| formula | space group | case | theory | result |
|---|---|---|---|---|
| orthorhombic CaAuIn | Pnma | (210)-oriented surface | r2SCAN meta-GGA | E_vac − E_F 3.46 eV |
| cubic Ti2C(100) on a fcc Al(100) substrate | - | - | r²SCAN+rVV10 | work of interfacial separation 2.97 J/m2; minimum interfacial distance 2.06 Å; contact potential difference V_CPD -0.414 eV |
| In0.5Ga0.5P/In0.1875Al0.5Ga0.3125P on GaAs(001) | - | - | HSE06 + spin-orbit coupling | E_c(In0.1875Al0.5Ga0.3125P) - E_c(In0.5Ga0.5P) -0.155 eV; E_v(In0.5Ga0.5P) - E_v(In0.1875Al0.5Ga0.3125P) 0.189 eV; calculated band gap E_g of In0.5Ga0.5P 1.94 eV; calculated band gap E_g of In0.1875Al0.5Ga0.3125P 1.97 eV |
| Fm-3m CrN(100) on Fm-3m GeTe(100) | - | - | r²SCAN+rVV10 with HSE06 band edges | E_v(CrN) - E_v(GeTe) -0.594 eV; E_c(CrN) - E_c(GeTe) 0.743 eV |